Simulation summary

Crystal & Symmetry & Case & Method & Remark & Result \\
\hline
Bi₂AgSe₃Cl (010) & P2₁/m, monoclinic & 10.2 Å film & HISS & - & electron affinity 3.9 eV \\
In2Si2O7 & C2/m & - & GW (G0W0 from PBE) & - & calculated band gap 5.0 eV \\
ScRbTe₂ & P6₃/mmc, hexagonal & - & PBEsol & - & elastic Debye temperature 203.8 K \\
VMo₂Se₆ & Cm, monoclinic & - & r2SCAN+D3(BJ) & - & lattice constant a 12.77 Å; lattice constant b 3.313 Å; lattice constant c 9.937 Å; density 6.588 g/cm³; mean distance to the nearest neighbour 2.495 Å; β of the conventional cell 120.7 ° \\
Na₂KPO₃S & Cm, monoclinic & Cl substitutional on S (Cl_S), 1 in 4 & r2SCAN+D3(BJ)-ATM & - & net spin moment of the cell 1 μB; largest spin moment on one atom 0.143 μB \\
CoCaSi & P4/nmm, tetragonal & Au substitutional on Co (Au_Co), 1 in 8 & mBEEF & doubtful: it includes the strain energy of another functional's geometry & substitution energy 0.3 eV \\
linzhiite (FeSi₂) & - & (110) surface, 5.7 Å film & LDA & doubtful: it includes the strain energy of another functional's geometry & surface energy 2.2 J/m² \\
RuKO₃ (010) & P2₁/c, monoclinic & 8.2 Å film & PBEsol & - & ionization energy 4.4 eV \\
Sc₃P (010) & Pnma, orthorhombic & 8.3 Å film & r2SCAN & - & mean distance to the nearest neighbour 2.626 Å; distance between the film's outermost nuclei 7.233 Å; shortest distance between two atoms 2.604 Å \\
gamma-TiAl & P4/mmm & Cr substituting for Ti, 1 in 16 & r2SCAN & - & density of states within about 0.4 eV of the Fermi level 0.783 states/eV per atom \\
Cu₅Rh₂ & P1̄, triclinic & neutral Rh vacancy (V_Rh), 28-atom cell & r2SCAN & - & density of states within about 0.4 eV of the Fermi level 0.839 states/eV per atom \\
CaSrBa₂O₄ & P4/mmm, tetragonal & - & r2SCAN & - & bulk modulus 86 GPa \\
ReW₂S₃Se₃ & Cm, monoclinic & isolated sheet, 1 layer & r2SCAN+D3(BJ) & doubtful & work function 3.7 eV \\
Mg2HgZn5S8 & P3m1 & - & B1WC & - & calculated widest gap near the Fermi level 2.130 eV; calculated gap between filled and empty levels 2.130 eV \\
In₃TiSc₁₂ & P4/mmm, tetragonal & neutral Sc antisite on the In site (Sc_In) (site 2 of 2), 32-atom cell & HSE06 & - & density of states within about 0.4 eV of the Fermi level 1.015 states/eV per atom \\
CdAuCsSe₂ & C2/m, monoclinic & neutral Cd vacancy (V_Cd), 30-atom cell, from the pure elements & MACE-MPA-0 (machine-learned potential) & - & formation energy 1.7 eV \\